Simulation summary

formula & space group & method & result \\
\hline
NbCoSi (niobium cobalt silicide) & P-62m, #189 & DFT (PBEsol) & volume 13 Å³/atom \\
Ag6GeCrS8 & Pm, #6 & DFT (PBEsol) & computed band gap 0.2 eV \\